Simulation summary

Task: estimate the HSE06+D3 result for CdCuRbTe2 (space group Pnma, orthorhombic).
Answer: computed E_g (direct) 1.43 eV, bandgap calculated with spin–orbit coupling (SOC) 1.28 eV, theoretical density 6.16 g/cm³ and formation energy with respect to competing phases 13 meV/atom

Q: What does r2SCAN+rVV10 give for AgPt2Sn3Th2Tm (space group P3m1, trigonal)?
A: The theoretical density is 10.84 g/cm³ and the formation energy with respect to competing phases is 23 meV/atom.

Q: What does AMSET without the carriers' screening of phonons (r2SCAN's bands fitted to HSE06's, with spin-orbit coupling) give for BiNSr3 (space group P63/mmc, hexagonal) (temperature: 600, bands: hse06, carriers: holes, doping: 19)?
A: The p-type Seebeck coefficient S (10¹⁹ cm⁻³, 600 K, AMSET) is 244 uV/K, the maximum p-type power factor at 600 K from AMSET is 5.2 μW/(cm K²), the doping-optimised p-type AMSET power factor along the most favourable axis at 600 K is 5.2 μW/(cm K²), the best-to-worst-axis S²σ ratio at 600 K from AMSET, at the hole concentration that maximises the best-axis S²σ is 1.0 and the p-type zT_max at 600 K for an assumed κ_lat is 0.25.

Q: What does r²SCAN give for a (132) slab of Ir4OsPtSb6Ta3Y3 (space group Pmm2, orthorhombic) (remark: may be polar)?
A: The surface energy per unit area is 1.61 J m-2.

Q: What does r²SCAN give for CFY2 (space group R-3m, rhombohedral)?
A: The elastic shear modulus is 59 GPa and the Young's modulus E is 145 GPa.

Task: estimate the r2SCAN+U with the gap of HSE06, with independent particles result for GeO7V2 (space group C2/c, monoclinic).
Answer: film k at 248 nm 1.58 and thin-film refractive index (n) at λ = 248 nm 2.64

Q: What does r²SCAN give for a (121) slab of Ge4Li4Nd3 (space group Immm, orthorhombic)?
A: The vacuum work function is 3.61 eV.

Q: What does HSE give for BaSnO3 (space group P63/mmc)?
A: The magnetic moment per atom is 0.00 μB/atom.

Task: estimate the GGA-PBEsol result for a (10-14) slab of SnYZn (space group P63/mmc, hexagonal).
Answer: vacuum work function 4.10 eV

Q: What does r²SCAN give for a (110) slab of V3W (space group Fm-3m, cubic)?
A: The surface energy per unit area is 2.77 J m-2.

Q: What does r²SCAN give for AuHfPd (space group I4mm, tetragonal)?
A: The magnetic moment per atom is 0.00 μB/atom.

Q: What does r²SCAN give for B4NNaO2Sc4 (space group P-3m1, trigonal) (spin-orbit: if heavy)?
A: The r2SCAN resistivity of a square wire of width 8 nm at 300 K, including any spin-orbit correction is 61.3 μΩ-cm.